DFT results

HSE06 run on monoclinic Zn4SeS2Te in No. 8 finished: heat of formation = -0.80 eV/atom
PBEsol+D3(BJ) run on AuInTe2 in I-42d finished: heat of formation = -0.07 eV/atom
LDA run on cubic YInF6 (yttrium indium fluoride) in No. 225 finished: heat of formation = -3.49 eV/atom
PET-MAD-S 1.6+D3(BJ) (machine-learned potential) run on tetragonal RbLiCdS2 (rubidium lithium cadmium sulfide) in No. 119 finished: heat of formation = -1.32 eV/atom
PBEsol run on LiSbTe2 in R-3m finished: heat of formation = -0.44 eV/atom
PET-OMat-S (machine-learned potential) run on orthorhombic Rb3AgI4 (rubidium silver iodide) in No. 65 finished: heat of formation = -1.24 eV/atom
LDA run on K3GaP2O8 in C2/m (remark: doubtful: it includes the strain energy of another functional's geometry) finished: heat of formation = -2.54 eV/atom
WC run on orthorhombic intermetallic SrLaGa2 in No. 38 finished: heat of formation = -0.52 eV/atom
HSE06 run on tetragonal intermetallic Ba3Y in No. 123 (remark: doubtful: it includes the strain energy of another functional's geometry) finished: heat of formation = 0.17 eV/atom
r²SCAN+D3(BJ)-ATM+SOC run on rhombohedral intermetallic AuAg in No. 166 finished: heat of formation = -0.06 eV/atom; vs lab value: Ag0.5Au0.5 (alloy, Fm-3m): formation enthalpy = -0.95 kcal/mol (solid solution)
HSE06 run on trigonal Rb3ClI2 in No. 164 finished: heat of formation = -1.81 eV/atom
BEEF-vdW run on trigonal ZrV3S5Te3 in No. 156 finished: heat of formation = -0.79 eV/atom
PBEsol run on tetragonal Au3GaSb2 (gold gallium antimonide) in No. 139 finished: heat of formation = -0.05 eV/atom
PBEsol run on trigonal Nb2WRuC4 (niobium tungsten ruthenium carbide) in No. 156 finished: heat of formation = -0.04 eV/atom
optB88-vdW run on orthorhombic Al3Mo3NbTa2Ti3 in No. 35 (remark: doubtful: it includes the strain energy of another functional's geometry) finished: heat of formation = -0.28 eV/atom
r²SCAN+rVV10 run on tetragonal intermetallic TaCo2Ni in No. 123 finished: heat of formation = -0.20 eV/atom
PBEsol run on orthorhombic BaCa2S3 (barium calcium sulfide) in No. 71 finished: heat of formation = -2.06 eV/atom
r2SCAN run on monoclinic NbZrCN in No. 11 finished: heat of formation = -1.27 eV/atom
PBEsol run on hexagonal intermetallic Au2Al in No. 194 finished: heat of formation = -0.24 eV/atom; vs lab value: Au2Al (γ): formation enthalpy = -104.7 kJ/mol
r²SCAN+SOC run on rhombohedral V2CuC (vanadium copper carbide) in No. 160 finished: heat of formation = -0.27 eV/atom
rev-vdW-DF2 run on monoclinic ScClIBr in No. 5 finished: heat of formation = -2.01 eV/atom
optB88-vdW run on CuAg2Pd in I4/mmm finished: heat of formation = -0.02 eV/atom
r2SCAN run on LiPr2Se3H in Immm finished: heat of formation = -1.72 eV/atom
HSE06 run on In3BP4 in R3m finished: heat of formation = -0.03 eV/atom
vdW-DF2 run on palmierite-type Nb2Ba3O8 finished: heat of formation = -3.35 eV/atom
HSE06 run on HfRhPtMg in I-4m2 finished: heat of formation = -1.08 eV/atom
PBEsol run on monoclinic Tl2Pb2S3 (thallium lead sulfide) in No. 12 finished: heat of formation = -0.44 eV/atom
HSE06 run on monoclinic Sn5Se6 (tin selenide) in No. 12 finished: heat of formation = -0.36 eV/atom
r2SCAN run on Al2NP in P3m1 finished: heat of formation = -0.84 eV/atom
optB88-vdW run on Nb3VSn2 in Amm2 (remark: doubtful: it includes the strain energy of another functional's geometry) finished: heat of formation = -0.03 eV/atom
optPBE-vdW run on tetragonal YLuBiO2 (yttrium lutetium bismuth oxide) in No. 107 finished: heat of formation = -2.83 eV/atom
r2SCAN run on tetragonal Al2BaPo4 in No. 97 finished: heat of formation = -0.81 eV/atom